A15 Nb₃Si in Pm3̄n, no. 223, (211) face, outermost layer Nb, subsurface NbSi | r²SCAN | mean in-plane tensile surface stress: 1.9 N/m
fluorite-type PtGa₂, (111) face, outermost layer Ga, subsurface Pt | r²SCAN | mean in-plane tensile surface stress: -0.6 N/m